First-principles data

OFR2 run on TiCo₄Cu in F-43m, neutral Co-on-Ti antisite defect, 24-atom supercell (remark: doubtful) finished: DOS near EF (about ±0.4 eV) = 1.082 states/eV per atom, spin polarisation near the Fermi level = -61.47 %, total spin magnetic moment of the cell = 23.62 μB, largest local spin magnetic moment μ_spin = 1.923 μB
r²SCAN run on Rh₆CoNiAl₈ in I4/mmm finished: DOS near EF (about ±0.4 eV) = 0.356 states/eV per atom, mixing energy relative to Rh₃CoAl₄ and Rh₃NiAl₄ in the P4/mmm structure = 8.301 meV per atom
r2SCAN+D3(BJ)-ATM run on NiAs-type SnCu in P6₃/mmc, Sn-site vanadium, 1-in-16 replacement finished: DOS near EF (about ±0.4 eV) = 0.368 states/eV per atom, spin polarisation near the Fermi level = 14.80 %, total spin magnetic moment of the cell = 3.191 μB, largest local spin magnetic moment μ_spin = 2.712 μB
HSE12 run on SrLa3Ti4O12 in Pmm2 finished: DOS near EF (about ±0.4 eV) = 0.264 states/eV per atom
rVV10 run on HfZrAsP in P-6m2 finished: DOS near EF (about ±0.4 eV) = 0.288 states/eV per atom
HSE run on Mg₃Zn₈Al in R3m finished: DOS near EF (about ±0.4 eV) = 0.265 states/eV per atom
optB86b-vdW run on Nb₄AlGeC₂ in P-6m2 finished: DOS near EF (about ±0.4 eV) = 0.430 states/eV per atom
HISS run on Y₆BiSe₅ in C2/m finished: DOS near EF (about ±0.4 eV) = 0.375 states/eV per atom
GGA-PBEsol run on A15 Mo₃Ge, Mo-site Al, 1-in-24 replacement finished: DOS near EF (about ±0.4 eV) = 0.503 states/eV per atom
r2SCAN+SOC run on Y₂HfIr₃ in P4/mmm, neutral missing Ir atom (12-fold site), 24-atom supercell finished: DOS near EF (about ±0.4 eV) = 0.524 states/eV per atom
DFT-LDA run on NbFeGe in Pnma finished: DOS near EF (about ±0.4 eV) = 0.805 states/eV per atom
optPBE-vdW run on HfZr3STe7 in P3m1 finished: DOS near EF (about ±0.4 eV) = 0.309 states/eV per atom
GGA-PBEsol run on Sr₄Mg₃ in Cmmm, Mg-site In, 1-in-12 replacement finished: DOS near EF (about ±0.4 eV) = 1.056 states/eV per atom
DFT-LDA run on TiPtCu4 in F-43m, Hf substituting for Ti, 1 in 4 finished: DOS near EF (about ±0.4 eV) = 0.485 states/eV per atom
r²SCAN run on FePd₃ in I4/mmm, neutral Fe-on-Pd antisite defect (site 3 of 3), 32-atom supercell finished: DOS near EF (about ±0.4 eV) = 0.622 states/eV per atom, spin polarisation near the Fermi level = -50.79 %, total spin magnetic moment of the cell = 37.9 μB, largest local spin magnetic moment μ_spin = 3.590 μB
rev-vdW-DF2 run on Ba₃Ti₂O₆ in I4/mmm finished: DOS near EF (about ±0.4 eV) = 0.417 states/eV per atom